Calculated properties

We ran HSE12s on VZrHfSe6 (R3) and found that its calculated energy gap is 0.00 eV.
When CdAu2SiS3Se (Cm) is calculated with GW (G0W0@HSE06), the calculated energy gap is 1.94 eV.
When Au3In2 (P-3m1) (+0.8% biaxial strain in the (10-10) plane) is calculated with r2SCAN, the DOS near E_F (about ±0.2 eV) is 0.263 states/eV per atom, the total energy per atom referenced to zero strain is -0.222 meV per atom and the average of the two in-plane principal stresses (tension taken as positive) is -0.017 GPa.
When Cu2YO4 (I4_1/a) ((001) biaxial strain, ε = +1.5%) is calculated with PBEsol+DMFT, the largest persistent d-electron local moment in the paramagnet is 0.330 μ_B, the largest instantaneous d-shell moment m_inst is 0.864 μ_B and the m*/m_band is 2.151.
We ran PBEsol on LiAg2SbS4 (I-42m) and found that its average electron effective mass is 0.14 m₀.
We ran PBEsol on Sr3ZnS4 (P4/mmm) and found that its compression modulus is 55 GPa.
We ran r2SCAN on TaLaBa2O6 (C2/m) (under uniaxial strain of +1% in the [100] direction) and found that its unit-cell parameter a is 10.64 angstrom, its b is 6.084 angstrom, its lattice parameter c is 6.180 angstrom, its ρ is 7.054 g/cm3, its mean distance to the closest neighbouring atom is 2.181 angstrom and its d_min(La–first shell) is 2.381 angstrom.
We ran HSE06+D3 on C30H18 (C2/c) (P = 6 GPa) and found that its calculated E_g (direct) is 1.390 eV.